| Crystal | Symmetry | Theory | Formation energy [eV per atom] |
|---|---|---|---|
| sodium nickel oxide (Na₄NiO₄) | P4₂/nmc | DFT (r2SCAN) | -1.24 |
| lanthanum cobalt indium silicide (La₆CoInSi) | Immm | DFT (r2SCAN) | -0.36 |
| BO₅Pd₂Ti | P4/nmm | DFT (r2SCAN) | -1.75 |
| rhenium cobalt silicide (Re₆Co₆Si) | R3̄m | DFT (r2SCAN) | -0.04 |